First-principles data

* AlIn<sub>2</sub>As<sub>2</sub>Sb in P3m1, (11-20) surface, 6.5 Å thick layer: PBEsol avg. NN distance r<sub>NN</sub> 2.575 Å, height difference between the highest and lowest nuclei in the film 4.908 Å, minimum nearest-neighbour distance 2.426 Å
* SrCaTi2O6 in I-42m, (100) surface, 10.8 Å film: PBEsol avg. NN distance r<sub>NN</sub> 1.972 Å, height difference between the highest and lowest nuclei in the film 10.02 Å, minimum nearest-neighbour distance 1.759 Å
* LaSe, (110) film, about 8 Å thick, with Y for the outermost La: PBEsol avg. NN distance r<sub>NN</sub> 2.871 Å, vertical distance between the top and bottom atoms 6.412 Å, d<sub>NN</sub> between a substituted site and the rest of the film 2.731 Å
* RuCuAl2 in P4/mmm, (110) surface, 6.4 Å film: PBEsol avg. NN distance r<sub>NN</sub> 2.548 Å, height difference between the highest and lowest nuclei in the film 4.357 Å, minimum nearest-neighbour distance 2.508 Å
* TiZrN<sub>2</sub> in P4/mmm, (110) surface, 11.1 Å thick layer: PBE avg. NN distance r<sub>NN</sub> 2.166 Å, height difference between the highest and lowest nuclei in the film 9.038 Å, minimum nearest-neighbour distance 2.052 Å
* MnP-type NiSi, (001) surface, 8.4 Å thick layer: PBE avg. NN distance r<sub>NN</sub> 2.283 Å, height difference between the highest and lowest nuclei in the film 7.128 Å, minimum nearest-neighbour distance 2.260 Å
* Ga<sub>3</sub>InP<sub>4</sub> in Cm, (010) surface, 3.9 Å thick layer: PBEsol avg. NN distance r<sub>NN</sub> 2.314 Å, height difference between the highest and lowest nuclei in the film 2.523 Å, minimum nearest-neighbour distance 2.286 Å
* PtVSi in F-43m, (110) surface, 8.2 Å thick layer: PBE avg. NN distance r<sub>NN</sub> 2.465 Å, height difference between the highest and lowest nuclei in the film 6.287 Å, minimum nearest-neighbour distance 2.385 Å